When Al2InScN4 (P-4m2, No. 115) is calculated with rSCAN, the hole effective mass m_h* harmonically averaged over directions is 1.015 m₀. When ZnCu2Cl4 (P-42m, No. 111) is calculated with r2SCAN meta-GGA, the hole effective mass m_h* harmonically averaged over directions is 2.043 m₀. When AlAuS2 (I-42d, No. 122) is calculated with r²SCAN+D3(BJ), the hole effective mass m_h* harmonically averaged over directions is 0.771 m₀. We ran r²SCAN+D3(BJ) on Al2Te2ClBr (Cm, No. 8) and found that its hole effective mass m_h* harmonically averaged over directions is 0.467 m₀. When AgLaSrSe3 (C2/m, No. 12) is calculated with r2SCAN meta-GGA, the hole effective mass m_h* harmonically averaged over directions is 0.437 m₀. When Na2RaSiS4 (I-42m) is calculated with OFR2, the hole effective mass m_h* harmonically averaged over directions is 1.343 m₀. We ran r²SCAN+D3(BJ)-ATM on CdCaSrTeO6 (Cm, No. 8) and found that its hole effective mass m_h* harmonically averaged over directions is 1.415 m₀. When CdMg4SSe4 (Imm2, No. 44) is calculated with r2SCAN meta-GGA, the hole effective mass m_h* harmonically averaged over directions is 0.551 m₀, the VRH shear modulus G is 17.89 GPa, the modulus of elasticity (Hill average) is 48.18 GPa, the VRH Poisson's ratio is 0.347 and the speed of sound (longitudinal, polycrystalline) is 4.625 km/s. When Mg2NaKGe4O10F2 (C2/m, No. 12) is calculated with r²SCAN+rVV10 (remark: doubtful), the hole effective mass m_h* harmonically averaged over directions is 3.164 m₀. When LaLiS2 (R3m, No. 160) is calculated with LDA+SOC, the hole effective mass m_h* harmonically averaged over directions is 0.846 m₀. When AuLaNaP (F-43m, No. 216) is calculated with WC, the hole effective mass m_h* harmonically averaged over directions is 0.588 m₀. We ran MGGAC on CdZn3S2Se2 (Pm) and found that its hole effective mass m_h* harmonically averaged over directions is 0.458 m₀.